formula	symmetry	case	functional	result
PtSiGe	Pmn21, #31	-	vdW-DF3-opt2	E_f -0.39 eV per atom
CaLiIn5	P4/mmm	on the lattice of CaZnIn5	rSCAN	mean density of states in a window of roughly ±0.2 eV centred on EF 0.450 states/eV per atom
ordered Ga0.5Al0.5BAsP	Pm, #6	-	r2SCAN meta-GGA	E_f -0.16 eV per atom
GaAlSb2	Pmc21	-	r2SCAN meta-GGA	hole effective mass (harmonic mean over directions) 0.161 m_0